Computed values

crystal; space group; system; functional; remark; ω_max(Γ) [1/cm]
Co2Ru2GeSi; P4mm; -; DFT-PBEsol; without LO-TO splitting; 392
monoclinic Sr2RuCuZn6; C2/m; -; PET-MAD-S 1.6 (machine-learned potential); without LO-TO splitting; 284
Cd3HgSe2Te2; Amm2; -; Stillinger-Weber (force field); without LO-TO splitting; 238
CSe2; P42/mnm; at 0.5 GPa; r²SCAN+D3(BJ); without LO-TO splitting; 1302